Simulation summary

According to r2SCAN+rVV10, monoclinic OsO2F (P21/c, #14) has a ρ of 8.82 g/cm3, an E_hull (compound itself excluded from the hull) of 13 meV per atom and an E_coh per atom of 5.18 eV/atom. At the DFT-r2SCAN level, Mn2O3 (C2/c) shows a ρ of 5.14 g/cm3, an E_hull (compound itself excluded from the hull) of 29 meV per atom and an E_coh per atom of 5.04 eV/atom. In the lab, Mn2O3 (Ia-3) shows a cohesive energy of 2267.9 kJ/mol (enthalpy of atomisation at 298 K). In the lab, Mn2O3 (phase not stated) shows a density of 4.9 g/cm³. At the DFT-r2SCAN level, KGdS2 (R-3m) shows a ρ of 4.08 g/cm3, an E_hull (compound itself excluded from the hull) of -201 meV per atom and an E_coh per atom of 4.84 eV/atom. At the DFT-r2SCAN level, tetragonal Ba4Bi2O (I4mm, #107) shows a ρ of 6.16 g/cm3, an E_hull (compound itself excluded from the hull) of -76 meV per atom and an E_coh per atom of 3.93 eV/atom. At the r2SCAN+rVV10 level, rhombohedral Sn2P2S6 (R-3, #148) shows a ρ of 3.39 g/cm3, an E_hull (compound itself excluded from the hull) of 65 meV per atom and an E_coh per atom of 3.61 eV/atom. Measurements on Sn2P2S6 (monoclinic, first modification) find a density of 3.54 g/cm³. At the DFT-r2SCAN level, tetragonal AgHg2GaTe4 (P-4m2, #115) shows a ρ of 6.72 g/cm3, an E_hull (compound itself excluded from the hull) of 83 meV per atom, an E_coh per atom of 2.15 eV/atom and a DOS at the Fermi level of 0.19 per eV per atom. At the DFT-r2SCAN level, hexagonal Sc3In shows a ρ of 4.48 g/cm3, an E_hull (compound itself excluded from the hull) of -24 meV per atom, an E_coh per atom of 4.00 eV/atom and a DOS at the Fermi level of 0.77 per eV per atom. Experimentally, it has a density of 4.38 g/cm³ (hexagonal). According to DFT-PBEsol, orthorhombic Tl3VO4 (Imm2, #44) has a ρ of 7.90 g/cm3.